First-principles data

HfTi2VO8 in Cmmm was studied in SCAN (remark: doubtful: the average over energy may be far from the value at the Fermi level itself, and can even change the other way), where its density of states within about 0.4 eV of the Fermi energy equals 0.226 states/eV per atom and its spin polarization around the Fermi energy equals 99.57 %.
MnCoPt in I4mm was studied in DFT-PBEsol, where its density of states within about 0.4 eV of the Fermi energy equals 1.196 states/eV per atom and its maximum local spin moment equals 2.861 Bohr magnetons.
HfSn3Se8 in I-42m (+0.75% (001) biaxial strain) was studied in DFT-PBEsol, where its density of states within about 0.4 eV of the Fermi energy equals 0.300 states/eV per atom, its energy difference ΔE with respect to the unstrained lattice equals 1.079 meV per atom and its average in-plane stress (σ_xx + σ_yy)/2 (tensile > 0) equals 0.905 GPa.
ScBN2 in P-3m1 was studied in DFT-PBE, where its density of states within about 0.4 eV of the Fermi energy equals 0.281 states/eV per atom.
Within DFT-PBEsol, CrMoN2 in P-3m1 (P-3m1 ordered phase, 12% dissimilar pairs) is found to have a density of states within about 0.4 eV of the Fermi energy of 0.592 states/eV per atom.
ZrGe2SiTe8 in C2/m was studied in DFT-PBEsol, where its density of states within about 0.4 eV of the Fermi energy equals 0.556 states/eV per atom.
Within DFT (r2SCAN), W3MoGeSi7 in Pm (-3% biaxial strain in the (010) plane) is found to have a density of states within about 0.4 eV of the Fermi energy of 0.097 states/eV per atom, an energy difference ΔE with respect to the unstrained lattice of 50.77 meV per atom and an average in-plane stress (σ_xx + σ_yy)/2 (tensile > 0) of -21.09 GPa.
MnGa4 in Im-3m (+2.4% biaxial strain in the (001) plane, other dimensions held) was studied in DFT-PBE (remark: doubtful), where its density of states within about 0.4 eV of the Fermi energy equals 0.301 states/eV per atom.
indium metal in R-3m was studied in DFT (LDA) (remark: doubtful), where its density of states within about 0.4 eV of the Fermi energy equals 0.410 states/eV per atom and its ρλ along the c-axis equals 6.389 10⁻¹⁶ Ω m².
Within RPBE, W2GeSi3 in C2/m (+1.5% uniaxial strain along [100], other dimensions held) is found to have a density of states within about 0.4 eV of the Fermi energy of 0.173 states/eV per atom.
ordered Ta0.25Nb0.75SSe in P3m1 was studied in PBE+D3(BJ) (remark: doubtful), where its density of states within about 0.4 eV of the Fermi energy equals 0.686 states/eV per atom.
Within DFT (r2SCAN), ordered Zr0.25Ti0.75N in Cmmm (ε_[100] = +2%, uniaxial) is found to have a density of states within about 0.4 eV of the Fermi energy of 0.399 states/eV per atom, an energy difference ΔE with respect to the unstrained lattice of 5.088 meV per atom and a σ_uniaxial (tensile > 0) of 8.122 GPa.
Ba2CoS2Br2 in I4/mmm (nonmagnetic calculation) was studied in DFT (r2SCAN) (remark: doubtful), where its density of states within about 0.4 eV of the Fermi energy equals 0.639 states/eV per atom.
Within DFT (r2SCAN), AuNiSn2 in P3m1 is found to have a density of states within about 0.4 eV of the Fermi energy of 0.390 states/eV per atom.
W3HfS8 in P-6m2 (lattice parameters set to W3VS8 values) was studied in DFT-PBE, where its density of states within about 0.4 eV of the Fermi energy equals 0.117 states/eV per atom.
HfWTi2O8 in P-4m2 was studied in DFT-PBE (remark: doubtful), where its density of states within about 0.4 eV of the Fermi energy equals 0.441 states/eV per atom and its spin polarization around the Fermi energy equals 38.34 %.
Within DFT-PBEsol, NbWMoC3 in P-6m2 (P-6m2 order with 0% unlike pairs) is found to have a density of states within about 0.4 eV of the Fermi energy of 0.366 states/eV per atom.
Within DFT-PBEsol, RbAg4In6 in P-6m2 is found to have a density of states within about 0.4 eV of the Fermi energy of 0.323 states/eV per atom.
Within DFT (r2SCAN), Zr3NbMo2N6 in Cm (+1% (010) biaxial strain) is found to have a density of states within about 0.4 eV of the Fermi energy of 0.244 states/eV per atom, an energy difference ΔE with respect to the unstrained lattice of 4.052 meV per atom and an average in-plane stress (σ_xx + σ_yy)/2 (tensile > 0) of 5.741 GPa.
CrWFe2Ga4Ge4 in I-42m was studied in DFT-PBE, where its density of states within about 0.4 eV of the Fermi energy equals 0.480 states/eV per atom, its spin polarization around the Fermi energy equals -19.24 % and its maximum local spin moment equals 1.684 Bohr magnetons.
ordered Hf0.2Ti0.8S0.6Se1.4 in P3m1 was studied in PBE+D3(BJ), where its density of states within about 0.4 eV of the Fermi energy equals 0.276 states/eV per atom.
Ba3TaTi2O9 in Cmmm (ε_[001] = +1%, uniaxial) was studied in DFT-PBEsol, where its density of states within about 0.4 eV of the Fermi energy equals 0.190 states/eV per atom, its energy difference ΔE with respect to the unstrained lattice equals 1.103 meV per atom and its σ_uniaxial (tensile > 0) equals 2.733 GPa.
Within rSCAN, TiV3O8 in Cm (-1.2% (001) biaxial strain) is found to have a density of states within about 0.4 eV of the Fermi energy of 0.250 states/eV per atom, a spin polarization around the Fermi energy of 99.65 % and a maximum local spin moment of 1.231 Bohr magnetons.
orthorhombic dinickel germanide (applied [010]–[001] shear of +6.75%) was studied in DFT-PBE (remark: doubtful: the average over energy may be far from the value at the Fermi level itself, and can even change the other way), where its density of states within about 0.4 eV of the Fermi energy equals 0.478 states/eV per atom.